{"compound": "RbH2SI", "space_group": "Pmma, no. 51", "method": "r2SCAN", "mean electronic relative permittivity": 2.489, "long-wavelength refractive index (mean over directions)": 1.578}
{"compound": "LaAuS2", "space_group": "P21/m, no. 11", "system": "+1.2% uniaxial strain along [100]", "method": "PBEsol", "mean electronic relative permittivity": 6.346, "long-wavelength refractive index (mean over directions)": 2.519}